Simulation summary

crystal & symmetry & case & method & remark & E − E(P31c) [meV/atom] \\
\hline
β-Si$_{3}$N$_{4}$ & - & initial space group P63/m & PBE & doubtful: it includes the strain energy of another functional's geometry & -0.01 \\
β-Sn3N4 & P63/m & - & PBE & doubtful: it includes the strain energy of another functional's geometry & -0.08 \\
γ-Ge$_{3}$N$_{4}$ & - & - & PBEsol & doubtful: it includes the strain energy of another functional's geometry & 60.07 \\